First-principles data

the reaction TaH3Cp2(g) + 2 SiH3CH3(g) → TaSi2(s) + 2 CpH(g) + 2/3 CH3CCH(g) + 31/6 H2(g) was studied in RPBE//rev-vdW-DF2 (remark: this method missed its lab check, putting depositions too far uphill), where its reaction energy without zero-point or thermal corrections equals 2.00 eV, its reaction Gibbs energy at 200 °C with all gaseous species at partial pressures of 1 bar equals -1.22 eV, its reaction Gibbs energy at 300 °C with all gaseous species at partial pressures of 1 bar equals -1.81 eV and its reaction Gibbs energy at 400 °C with all gaseous species at partial pressures of 1 bar equals -2.40 eV. Within rev-vdW-DF2, the reaction Cu(acac)2(g) → Cu(s) + 15/8 CH3CCH(g) + 2 CH2CO(g) + 3/8 CO2(g) + 5/4 H2O(g) (acac: acetylacetonate) (remark: this method missed its lab check, putting depositions too far uphill) is found to have a reaction energy without zero-point or thermal corrections of 5.67 eV, a reaction Gibbs energy at 200 °C with all gaseous species at partial pressures of 1 bar of 1.66 eV, a reaction Gibbs energy at 300 °C with all gaseous species at partial pressures of 1 bar of 0.92 eV and a reaction Gibbs energy at 400 °C with all gaseous species at partial pressures of 1 bar of 0.18 eV. the reaction Rh(acac)3(g) + 3/2 chd(g) → Rh(s) + 3 Hacac(g) + 3/2 C6H6(g) (Hacac: acetylacetone (enol), acac: acetylacetonate, chd: 1,3-cyclohexadiene) was studied in optB88-vdW//rev-vdW-DF2 (remark: this method missed its lab check, putting depositions too far uphill), where its reaction energy without zero-point or thermal corrections equals -0.79 eV, its reaction Gibbs energy at 200 °C with all gaseous species at partial pressures of 1 bar equals -2.62 eV, its reaction Gibbs energy at 300 °C with all gaseous species at partial pressures of 1 bar equals -2.96 eV and its reaction Gibbs energy at 400 °C with all gaseous species at partial pressures of 1 bar equals -3.29 eV. the reaction 1/2 [RuCl2(CO)3]2(g) + Zn(C2H5)2(g) → Ru(s) + ZnCl2(g) + C2H4(g) + C2H6(g) + 3 CO(g) was studied in optB88-vdW//rev-vdW-DF2 (remark: this method missed its lab check, putting depositions too far uphill), where its reaction energy without zero-point or thermal corrections equals 1.71 eV, its reaction Gibbs energy at 200 °C with all gaseous species at partial pressures of 1 bar equals -1.56 eV, its reaction Gibbs energy at 300 °C with all gaseous species at partial pressures of 1 bar equals -2.19 eV and its reaction Gibbs energy at 400 °C with all gaseous species at partial pressures of 1 bar equals -2.80 eV. the reaction WF6(g) + 6 SiH(CH3)3(g) → W(s) + 6 SiF(CH3)3(g) + 3 H2(g) was studied in r²SCAN+rVV10//rev-vdW-DF2 (remark: this method missed its lab check, putting depositions too far uphill), where its reaction energy without zero-point or thermal corrections equals -5.90 eV, its reaction Gibbs energy at 200 °C with all gaseous species at partial pressures of 1 bar equals -7.09 eV, its reaction Gibbs energy at 300 °C with all gaseous species at partial pressures of 1 bar equals -7.31 eV and its reaction Gibbs energy at 400 °C with all gaseous species at partial pressures of 1 bar equals -7.55 eV. the reaction Co(iPr-amd)2(g) + 2 BH3(g) → Co(s) + 2 BH2N(C(CH3)(NCH(CH3)2))(CH(CH3)2)(g) + H2(g) (iPr-amd: N,N'-diisopropylacetamidinate) was studied in rev-vdW-DF2 (remark: this method missed its lab check, putting depositions too far uphill), where its reaction energy without zero-point or thermal corrections equals -4.85 eV, its reaction Gibbs energy at 200 °C with all gaseous species at partial pressures of 1 bar equals -4.80 eV, its reaction Gibbs energy at 300 °C with all gaseous species at partial pressures of 1 bar equals -4.80 eV and its reaction Gibbs energy at 400 °C with all gaseous species at partial pressures of 1 bar equals -4.80 eV. Within r²SCAN+rVV10//rev-vdW-DF2, the net reaction Ni(CO)4(gas) + 4 N2O(gas) → Ni(solid) + 4 CO2(gas) + 4 N2(gas) (remark: this method missed its lab check, putting depositions too far uphill) is found to have a reaction energy without zero-point or thermal corrections of -11.61 eV, a reaction Gibbs energy at 200 °C with all gaseous species at partial pressures of 1 bar of -13.42 eV, a reaction Gibbs energy at 300 °C with all gaseous species at partial pressures of 1 bar of -13.78 eV and a reaction Gibbs energy at 400 °C with all gaseous species at partial pressures of 1 bar of -14.13 eV. the reaction Ru(acac)2(CO)2(g) + 6 AlH3(N(CH3)3)(g) → RuAl6(s) + 2 CH3CCC(CH3)O(g) + 6 N(CH3)3(g) + 2 CO(g) + 8 H2(g) + 2 H2O(g) (acac: acetylacetonate) was studied in rev-vdW-DF2 (remark: this method missed its lab check, putting depositions too far uphill), where its reaction energy without zero-point or thermal corrections equals 3.92 eV, its reaction Gibbs energy at 200 °C with all gaseous species at partial pressures of 1 bar equals -5.22 eV, its reaction Gibbs energy at 300 °C with all gaseous species at partial pressures of 1 bar equals -7.01 eV and its reaction Gibbs energy at 400 °C with all gaseous species at partial pressures of 1 bar equals -8.80 eV. the reaction 3 MoO2Cl2(g) + 4 N2H4(g) → Mo(s) + 2 MoOCl3(g) + 4 H2(g) + 4 N2(g) + 4 H2O(g) was studied in optB88-vdW//rev-vdW-DF2 (remark: this method missed its lab check, putting depositions too far uphill), where its reaction energy without zero-point or thermal corrections equals -0.33 eV, its reaction Gibbs energy at 200 °C with all gaseous species at partial pressures of 1 bar equals -6.21 eV, its reaction Gibbs energy at 300 °C with all gaseous species at partial pressures of 1 bar equals -7.19 eV and its reaction Gibbs energy at 400 °C with all gaseous species at partial pressures of 1 bar equals -8.18 eV. the reaction Ni(CH2CHCH2)Cp(g) → Ni(s) + 11/2 C(s) + 5/2 CH4(g) was studied in rev-vdW-DF2 (remark: this method missed its lab check, putting depositions too far uphill), where its reaction energy without zero-point or thermal corrections equals -4.39 eV, its reaction Gibbs energy at 200 °C with all gaseous species at partial pressures of 1 bar equals -5.11 eV, its reaction Gibbs energy at 300 °C with all gaseous species at partial pressures of 1 bar equals -5.25 eV and its reaction Gibbs energy at 400 °C with all gaseous species at partial pressures of 1 bar equals -5.38 eV. Within optB88-vdW//rev-vdW-DF2, the reaction HfI4(g) + 2 SiH3N(CH3)2(g) → HfSi2(s) + 2 CH3NCH2(g) + 4 H2(g) + 4 I(g) (remark: this method missed its lab check, putting depositions too far uphill) is found to have a reaction energy without zero-point or thermal corrections of 10.68 eV, a reaction Gibbs energy at 200 °C with all gaseous species at partial pressures of 1 bar of 6.54 eV, a reaction Gibbs energy at 300 °C with all gaseous species at partial pressures of 1 bar of 5.78 eV and a reaction Gibbs energy at 400 °C with all gaseous species at partial pressures of 1 bar of 5.00 eV. Within RPBE//rev-vdW-DF2, the reaction 1/2 [ScBr3]2(g) + 5/4 Si2H6(g) → ScSi(s) + 3/2 SiBr2(g) + 15/4 H2(g) (remark: this method missed its lab check, putting depositions too far uphill) is found to have a reaction energy without zero-point or thermal corrections of 3.23 eV, a reaction Gibbs energy at 200 °C with all gaseous species at partial pressures of 1 bar of 1.11 eV, a reaction Gibbs energy at 300 °C with all gaseous species at partial pressures of 1 bar of 0.71 eV and a reaction Gibbs energy at 400 °C with all gaseous species at partial pressures of 1 bar of 0.31 eV. Within r²SCAN+rVV10//rev-vdW-DF2, the reaction Cu(dmap)2(g) + 3 AlH(CH3)2(g) → CuAl(s) + 2 Al(CH3)3(g) + 2 Hdmap(g) + 1/2 H2(g) (Hdmap: 1-dimethylamino-2-propanol, dmap: 1-dimethylamino-2-propoxide) (remark: this method missed its lab check, putting depositions too far uphill) is found to have a reaction energy without zero-point or thermal corrections of -3.35 eV, a reaction Gibbs energy at 200 °C with all gaseous species at partial pressures of 1 bar of -3.40 eV, a reaction Gibbs energy at 300 °C with all gaseous species at partial pressures of 1 bar of -3.46 eV and a reaction Gibbs energy at 400 °C with all gaseous species at partial pressures of 1 bar of -3.52 eV. the reaction HfBr4(g) + 1/2 Si2Cl6(g) + 7/2 H2(g) → HfSi(s) + 4 HBr(g) + 3 HCl(g) was studied in r²SCAN+rVV10//rev-vdW-DF2 (remark: this method missed its lab check, putting depositions too far uphill), where its reaction energy without zero-point or thermal corrections equals 6.37 eV, its reaction Gibbs energy at 200 °C with all gaseous species at partial pressures of 1 bar equals 4.94 eV, its reaction Gibbs energy at 300 °C with all gaseous species at partial pressures of 1 bar equals 4.65 eV and its reaction Gibbs energy at 400 °C with all gaseous species at partial pressures of 1 bar equals 4.37 eV. Within r²SCAN+rVV10//rev-vdW-DF2, the reaction Ti(N(CH3)2)3Cp(g) + SiH4(g) → TiSi(s) + 3 CH3NCH2(g) + 5/2 C2H4(g) + H2(g) (remark: this method missed its lab check, putting depositions too far uphill) is found to have a reaction energy without zero-point or thermal corrections of 4.52 eV, a reaction Gibbs energy at 200 °C with all gaseous species at partial pressures of 1 bar of 0.90 eV, a reaction Gibbs energy at 300 °C with all gaseous species at partial pressures of 1 bar of 0.20 eV and a reaction Gibbs energy at 400 °C with all gaseous species at partial pressures of 1 bar of -0.49 eV. Within r²SCAN+rVV10//rev-vdW-DF2, the reaction Ni(iPr-dad)2(g) + AlH3(N(CH3)3)(g) → NiAl(s) + 2 iPr-dad(g) + N(CH3)3(g) + 3/2 H2(g) (iPr-dad: 1,4-diisopropyl-1,4-diazabutadiene) (remark: this method missed its lab check, putting depositions too far uphill) is found to have a reaction energy without zero-point or thermal corrections of -0.38 eV, a reaction Gibbs energy at 200 °C with all gaseous species at partial pressures of 1 bar of -2.43 eV, a reaction Gibbs energy at 300 °C with all gaseous species at partial pressures of 1 bar of -2.82 eV and a reaction Gibbs energy at 400 °C with all gaseous species at partial pressures of 1 bar of -3.22 eV. Within r²SCAN+rVV10//rev-vdW-DF2, the reaction 2 MoF5(g) + 10/3 (CH3)3CNH2(g) → Mo2N(s) + 10/3 CH3C(CH2)CH3(g) + 7/6 N2(g) + 10 HF(g) (remark: this method missed its lab check, putting depositions too far uphill) is found to have a reaction energy without zero-point or thermal corrections of 6.47 eV, a reaction Gibbs energy at 200 °C with all gaseous species at partial pressures of 1 bar of -0.19 eV, a reaction Gibbs energy at 300 °C with all gaseous species at partial pressures of 1 bar of -1.43 eV and a reaction Gibbs energy at 400 °C with all gaseous species at partial pressures of 1 bar of -2.68 eV. the reaction 5 Ni2Al3(s) + Ni(Me-amd)2(g) → 11 NiAl(s) + 4 AlN(s) + 7/2 C(s) + 9/2 CH4(g) (Me-amd: N,N'-dimethylacetamidinate) was studied in RPBE//rev-vdW-DF2 (remark: this method missed its lab check, putting depositions too far uphill), where its reaction energy without zero-point or thermal corrections equals -13.15 eV, its reaction Gibbs energy at 200 °C with all gaseous species at partial pressures of 1 bar equals -15.18 eV, its reaction Gibbs energy at 300 °C with all gaseous species at partial pressures of 1 bar equals -15.52 eV and its reaction Gibbs energy at 400 °C with all gaseous species at partial pressures of 1 bar equals -15.85 eV. the reaction ZrI4(g) + 4/3 Si3H8(g) → ZrSi2(s) + 2 SiI2(g) + 16/3 H2(g) was studied in r²SCAN+rVV10//rev-vdW-DF2 (remark: this method missed its lab check, putting depositions too far uphill), where its reaction energy without zero-point or thermal corrections equals 3.16 eV, its reaction Gibbs energy at 200 °C with all gaseous species at partial pressures of 1 bar equals 0.24 eV, its reaction Gibbs energy at 300 °C with all gaseous species at partial pressures of 1 bar equals -0.30 eV and its reaction Gibbs energy at 400 °C with all gaseous species at partial pressures of 1 bar equals -0.85 eV. the reaction Ir(C2H4)2Cp(g) + 5/2 CH3OH(g) → Ir(s) + 9/2 C2H4(g) + 5/2 HCHO(g) was studied in r²SCAN+rVV10//rev-vdW-DF2 (remark: this method missed its lab check, putting depositions too far uphill), where its reaction energy without zero-point or thermal corrections equals 3.16 eV, its reaction Gibbs energy at 200 °C with all gaseous species at partial pressures of 1 bar equals 0.05 eV, its reaction Gibbs energy at 300 °C with all gaseous species at partial pressures of 1 bar equals -0.50 eV and its reaction Gibbs energy at 400 °C with all gaseous species at partial pressures of 1 bar equals -1.05 eV. Within r²SCAN+rVV10//rev-vdW-DF2, the reaction 2 NiCp2(g) + 3 AlI3(g) + 13/2 H2(g) → Ni2Al3(s) + 4 CpH(g) + 9 HI(g) (remark: this method missed its lab check, putting depositions too far uphill) is found to have a reaction energy without zero-point or thermal corrections of 4.29 eV, a reaction Gibbs energy at 200 °C with all gaseous species at partial pressures of 1 bar of 3.20 eV, a reaction Gibbs energy at 300 °C with all gaseous species at partial pressures of 1 bar of 2.96 eV and a reaction Gibbs energy at 400 °C with all gaseous species at partial pressures of 1 bar of 2.73 eV. Within optB88-vdW//rev-vdW-DF2, the reaction 5/2 AlH3(N(CH3)3)(g) + 1/4 [CuCl]4(g) → CuAl2(s) + 1/2 AlHCl2(g) + 5/2 N(CH3)3(g) + 7/2 H2(g) (remark: this method missed its lab check, putting depositions too far uphill) is found to have a reaction energy without zero-point or thermal corrections of -0.96 eV, a reaction Gibbs energy at 200 °C with all gaseous species at partial pressures of 1 bar of -3.24 eV, a reaction Gibbs energy at 300 °C with all gaseous species at partial pressures of 1 bar of -3.68 eV and a reaction Gibbs energy at 400 °C with all gaseous species at partial pressures of 1 bar of -4.12 eV. Within optB88-vdW//rev-vdW-DF2, MoBr4(g) + 3 SiH3Cl(g) → MoSi2(s) + SiBr4(g) + 3 H2(g) + 3 HCl(g) (remark: this method missed its lab check, putting depositions too far uphill) is found to have a reaction energy without zero-point or thermal corrections of -0.94 eV, a reaction Gibbs energy at 200 °C with all gaseous species at partial pressures of 1 bar of -2.29 eV, a reaction Gibbs energy at 300 °C with all gaseous species at partial pressures of 1 bar of -2.55 eV and a reaction Gibbs energy at 400 °C with all gaseous species at partial pressures of 1 bar of -2.80 eV. the reaction Ti(N(CH3)2)3Cp(g) + 2 SiH4(g) → TiSi2(s) + CpH(g) + 3 CH3NCH2(g) + 5 H2(g) was studied in optB88-vdW//rev-vdW-DF2 (remark: this method missed its lab check, putting depositions too far uphill), where its reaction energy without zero-point or thermal corrections equals 4.38 eV, its reaction Gibbs energy at 200 °C with all gaseous species at partial pressures of 1 bar equals -0.06 eV, its reaction Gibbs energy at 300 °C with all gaseous species at partial pressures of 1 bar equals -0.86 eV and its reaction Gibbs energy at 400 °C with all gaseous species at partial pressures of 1 bar equals -1.67 eV.